Computed values

According to DFT (PBEsol), a free-standing wire, 0.48 nm across and running along [100], of Ni (Fm-3m, cubic) (6 atoms/cell) has a largest atomic moment, m_max of 0.80 μ_B, a lowest site magnetic moment (largest moment taken as positive) of 0.78 μ_B and a sum of local magnetic moments per 6-atom cell of 4.76 μ_B.